Rb3PuCl6 [P21/c] was studied in r²SCAN+rVV10, where its saturation magnetization equals 0.17 T.